Q: What does MACE-MPA-0 (machine-learned potential) give for LaIr$_{2}$Zn$_{2}$ in No. 139?
A: The formation energy from the elements is -0.36 eV/atom.

Task: estimate the vdW-DF result for NaBiTi$_{2}$O$_{6}$ in No. 25 (remark: doubtful: it includes the strain energy of another functional's geometry).
Answer: formation energy from the elements -2.69 eV/atom

Q: What does DFT-HSE06 give for Ba$_{2}$Cd$_{3}$Ge in No. 166?
A: The formation energy from the elements is -0.34 eV/atom.

Q: What does DFT-HSE06 give for Pb3SnSe4 in P4/mmm?
A: The formation energy from the elements is -0.55 eV/atom.

Q: What does DFT-PBEsol give for Mg7Se6Te in R3m?
A: The formation energy from the elements is -1.15 eV/atom.

Task: estimate the DFT-r2SCAN result for Tl$_{2}$PdHgF$_{6}$ in No. 12.
Answer: formation energy from the elements -1.70 eV/atom

Q: What does DFT (LDA) give for KInH$_{2}$F$_{4}$ in No. 97?
A: The formation energy from the elements is -2.14 eV/atom.

Q: What does rev-vdW-DF2 give for Ge$_{2}$SnTe$_{4}$ in No. 12?
A: The formation energy from the elements is -0.12 eV/atom.

Task: estimate the DFT-HSE06 result for In$_{3}$BiTa$_{4}$O$_{16}$ in No. 1.
Answer: formation energy from the elements -2.35 eV/atom

Task: estimate the DFT (LDA) result for Cs$_{2}$LiInCl$_{6}$ in No. 164 (remark: doubtful: it includes the strain energy of another functional's geometry).
Answer: formation energy from the elements -1.86 eV/atom

Task: estimate the DFT-PBEsol result for Al4P3Sb in Pmm2.
Answer: formation energy from the elements -0.42 eV/atom

Task: estimate the r2SCAN+SOC result for Ti4RuAg in P4/mmm.
Answer: formation energy from the elements -0.31 eV/atom

Q: What does vdW-DF2 give for TiZrPtSe6 in P312?
A: The formation energy from the elements is -0.89 eV/atom.

Q: What does PET-OMat-S (machine-learned potential) give for Sr2Zn3NiSi4N2 in C222?
A: The formation energy from the elements is -0.49 eV/atom.

Task: estimate the DFT-PBEsol result for Li$_{2}$Be$_{2}$PBi in No. 99.
Answer: formation energy from the elements -0.26 eV/atom

Task: estimate the SevenNet-0 (machine-learned potential) result for Zr2WSi6 in C222.
Answer: formation energy from the elements -0.52 eV/atom

Q: What does r2SCAN+rVV10 give for Ba2Ir2CuRhB4 in C222?
A: The formation energy from the elements is -0.40 eV/atom.

Q: What does DFT-PBEsol give for In$_{6}$AsSb$_{5}$ in No. 25?
A: The formation energy from the elements is -0.08 eV/atom.

Task: estimate the vdW-DF3-opt2 result for TiZrSe3Te in P3m1.
Answer: formation energy from the elements -1.11 eV/atom

Task: estimate the vdW-DF-cx result for LuAlTa$_{2}$O$_{8}$ in No. 44 (remark: doubtful: it includes the strain energy of another functional's geometry).
Answer: formation energy from the elements -3.15 eV/atom

Task: estimate the DFT-PBEsol result for Ag3AuS2 in R-3m.
Answer: formation energy from the elements 0.01 eV/atom

Task: estimate the MACE-MPA-0 (machine-learned potential) result for Cd$_{4}$SSe$_{2}$Te in No. 25.
Answer: formation energy from the elements -0.59 eV/atom

Task: estimate the DFT-PBEsol result for Ga4Al3N7 in R3m.
Answer: formation energy from the elements -0.66 eV/atom

Q: What does DFT (LDA) give for SrAuZn$_{2}$Sn in No. 44?
A: The formation energy from the elements is -0.46 eV/atom.

Q: What does DFT (LDA) give for Ti2WPd3Ge3 in Amm2 (remark: doubtful: it includes the strain energy of another functional's geometry)?
A: The formation energy from the elements is -0.47 eV/atom.

Q: What does PET-OMat-S (machine-learned potential) give for Rh$_{2}$CuAl$_{2}$ in No. 156?
A: The formation energy from the elements is -0.51 eV/atom.

Task: estimate the DFT-PBEsol result for LaWF$_{6}$ in No. 225.
Answer: formation energy from the elements -2.80 eV/atom

Task: estimate the WC result for NbPd$_{2}$Sn in No. 225.
Answer: formation energy from the elements -0.33 eV/atom

Task: estimate the OFR2 result for Sc$_{3}$C$_{2}$ in No. 167.
Answer: formation energy from the elements -0.59 eV/atom

Q: What does RPA@r2SCAN give for Li$_{2}$O in No. 136 (started as P42/mnm) (remark: doubtful: it includes the strain energy of another functional's geometry)?
A: The formation energy from the elements is -1.97 eV/atom.
As measured, Li2O (Fm-3m) has a formation enthalpy of -143.4 kcal/mol, or -2.073 eV/atom (298 K).

Task: estimate the DFT-HSE06 result for Ba$_{2}$RhCu$_{2}$ in No. 166.
Answer: formation energy from the elements -0.12 eV/atom

Task: estimate the DFT-HSE06 result for CuAlI$_{4}$ in No. 82.
Answer: formation energy from the elements -0.77 eV/atom